Computed values

Cu₂Rh₂La₃Ge₄ (Immm) was studied in r2SCAN, where its La 5d PDOS at EF (states/eV/La atom) equals 0.96, its La 4f PDOS at EF (states/eV/La atom) equals 0.078, its Rh 4d PDOS at EF (states/eV/Rh atom) equals 0.45, its Cu 3d PDOS at EF (states/eV/Cu atom) equals 0.11, its Ge 4s PDOS at EF (states/eV/Ge atom) equals 0.028 and its Ge 4p PDOS at EF (states/eV/Ge atom) equals 0.29. Within r2SCAN, SrNb6Sn6 (P6/mmm) (remark: metallic, and in good metals electrons carry most of the heat) is found to have a bulk-to-shear modulus ratio of 1.61, a longitudinal speed of sound of 5.16 km/s, a transverse speed of sound of 3.01 km/s, an average sound speed v_avg of 3.34 km/s, a Debye temperature (ΘD) of 355 K and a minimum phonon thermal conductivity of 0.79 W m-1 K-1. Within r2SCAN+U, WNiCaSrO₆ (Pc) is found to have a mean atoms-in-molecules (AIM) charge on Sr of 1.63 e, a mean atoms-in-molecules (AIM) charge on Ca of 1.63 e, a mean atoms-in-molecules (AIM) charge on Ni of 1.37 e, a mean atoms-in-molecules (AIM) charge on W of 3.16 e and a mean atoms-in-molecules (AIM) charge on O of -1.30 e. Within r2SCAN, GaAu₂Ca₂ (Immm) is found to have a number of electrons in occupied 5d states per Au atom of 9.7, a gold 5d band centre (filled states only, Fermi level at zero) of -4.97 eV, a number of electrons in occupied 4s states per Ga atom of 1.6, a gallium 4s band centre (filled states only, Fermi level at zero) of -6.16 eV, a number of electrons in occupied 4p states per Ga atom of 3.1 and a gallium 4p band centre (filled states only, Fermi level at zero) of -2.34 eV. Within r2SCAN, CsSiB₃O₇ (Pna2₁) is found to have an EFG tensor eigenvalue Vzz for Cs of -4.10 ×10²¹ V/m², a ηQ(Cs) of 0.49, a Cs quadrupolar coupling magnitude of 0.340 MHz, a highest-frequency Cs NQR line of 0.071 MHz, an EFG tensor eigenvalue Vzz for Si of -2.16 ×10²¹ V/m² and a ηQ(Si) of 0.80. Within r2SCAN+rVV10, C5H12CuIN2S (P-1) is found to have a calculated bandgap energy of 3.14 eV. Eu₂CuS₂O₁₂H₄ (P2₁/c) was studied in r2SCAN, where its stiffness coefficient c11 equals 129 GPa, its stiffness coefficient c12 equals 34.4 GPa, its stiffness coefficient c13 equals 39.7 GPa, its stiffness coefficient c22 equals 92.4 GPa, its stiffness coefficient c23 equals 50.1 GPa and its stiffness coefficient c33 equals 130 GPa. SnAu₃La₄ (Pmm2) was studied in r2SCAN, where its Au–Au nearest-neighbor distance equals 3.06 Å, its shortest Au–Sn bond length equals 3.09 Å and its shortest La–Au bond length equals 3.15 Å.